| Compound | System | Method | Remark | Result |
|---|---|---|---|---|
| rhodium cluster (n = 2) on a bare monoclinic-phase HfO2(-111) substrate | most stable structure located, not reacted with the substrate | r2SCAN+rVV10 | this method missed its lab check | E_form per atom (vs. bulk metal) 2.44 eV; binding energy per atom relative to free atoms (positive = bound) 3.34 eV |
| 3-atom Pt cluster on CH3-terminated Si(111), with one CH3 per top-layer Si atom | most stable structure located, not reacted with the substrate | rev-vdW-DF2 | the same calculation in r2SCAN+rVV10 missed its lab check; may include a change of the surface itself; rests on an intact structure that is metastable against reacting with the surface | E_form per atom (vs. bulk metal) 2.66 eV |
| Pd_2 cluster on the bare TiN(111) surface with Ti as the outermost layer | most stable structure located, not reacted with the substrate | r2SCAN+rVV10 | this method missed its lab check; the program warned about an electronic state; the slab's magnetism may be an artefact; this method wrongly makes the bulk metal magnetic | E_form per atom (vs. bulk metal) -0.63 eV |
| 5-atom Ru cluster on a free-standing MoS2 monolayer with 1/16 of the top-layer S atoms removed | most stable structure located, not reacted with the substrate | r2SCAN+rVV10 | this method missed its lab check | E_form per atom (vs. bulk metal) 2.23 eV; binding energy per atom relative to free atoms (positive = bound) 4.44 eV |